| crystal | symmetry | case | method | remark | result |
|---|---|---|---|---|---|
| ordered Mg0.5Zn0.5Te | P3m1, trigonal | - | PET-OMat-S (machine-learned potential) | without LO-TO splitting | top optical phonon 251 cm⁻¹ |
| rock-salt TiC | - | - | PBE | - | density of states within about 0.2 eV of the Fermi level 0.147 states/eV per atom |
| GaAlSb2 | P-4m2 | +0.75% biaxial strain in the (001) plane | LDA | - | volume 28.3 Å³ per atom |
| Cs2GeH6 | Fm-3m, cubic | - | PET-MAD-S 1.6+D3(BJ) (machine-learned potential) | - | lowest optical phonon at the zone centre (negative if imaginary) 68.37 cm⁻¹ |